Simulation summary

[HSE03] Mg2SiTe4 in I-42m, As substituting for Te, 1 in 20: calculated widest gap near the Fermi level = 1.190 eV, calculated gap between filled and empty levels = 1.190 eV, net spin moment of the cell = 1 μB, largest spin moment on one atom = 0.365 μB
[BEEF-vdW] HfPb5O8 in P-4b2, widely separated impurity pair: calculated widest gap near the Fermi level = 1.791 eV, calculated gap between filled and empty levels = 1.791 eV